Simulation summary

TaCuAl2 intermetallic [I4/mmm, No. 139] ([100], [001] shear strain component = +2.25%) was studied in EAM (force field) (remark: doubtful: it relaxed to a cell whose proportions differ from the given one's by over 8%), where its E_strain equals 0.858 meV/atom and its τ equals 0.787 GPa.